DFT results

formula	symmetry	system	theory	remark	result
Co2IrTa	P4/mmm, #123	-	r2SCAN	-	density of states within about 0.4 eV of the Fermi level 0.707 states/eV per atom
Sn4Pt	Ccce, #68	(001) face, 12.8 Å thick layer	PET-OMAD-S (machine-learned potential)	-	surface energy 0.77 J/m²
NiVSi	F-43m, #216	Ti replacing vanadium, 1 out of 8	PBE	doubtful	density of states within about 0.4 eV of the Fermi level 0.895 states/eV per atom; spin polarisation near the Fermi level 66.37 %
ordered Cs0.75K0.25TlO	P1, #1	-	PBEsol+D3(BJ)	doubtful: it includes the strain energy of another functional's geometry	energy of mixing from KTlO and CsTlO in the C2/m structure 11.02 meV/atom
FeB-type TiSi	Pnma	(010) surface, 7.2 Å film	RPBE	doubtful: it includes the strain energy of another functional's geometry	surface energy 1.74 J/m²
WTaSTe3	Pm	-	WC	-	formation energy -0.31 eV per atom
SnRh2	Pnma, #62	In replacing Sn, doped with 25% indium	PBEsol	-	lattice constant a 5.511 Å; lattice constant b 4.164 Å; lattice constant c 8.078 Å; mean distance from the doped site to its 10 nearest neighbours 2.747 Å; change in volume per atom -0.278 %
MoTaN2	P-3m1, #164	(10-10) face, 5.0 Å thick layer	PBE+rVV10L	doubtful	density of states within about 0.2 eV of the Fermi level 0.373 states/eV per atom